Simulation summary

DFT-r2SCAN gives fcc Cu symmetric tilt Σ5 (310)/[001] GB with Ti solute (one solute atom per 0.81 nm²) (remark: this method missed its lab check) a segregation energy from a substitutional site in bulk Cu (negative if bound) (most stable site) of -0.82 eV.
rev-vdW-DF2//r2SCAN+rVV10 gives the ligand transfer F* + Al(CH3)3 → CH3* + AlF(CH3)2, which hands CH3 to a top Al atom (originally bonded to 3 O and 3 F) on fluorinated α-Al2O3(0001), with 15.3 F per nm² (1.37 nm² cell) (remark: r2SCAN+rVV10 missed its lab check on barriers; a surface atom is also pulled from its site) an activation barrier (from the adsorbed state) of 1.39 eV, a transition-state energy (relative to the separated reactants) of 1.04 eV and a reverse barrier (from the adsorbed products) of 0.84 eV.